crystal & symmetry & theory & volumetric mass density [g/cm^3] & energy relative to competing phases [meV/atom] \\
\hline
GaCrVO4F & C2/m & r²SCAN+U & 4.36 & 14 \\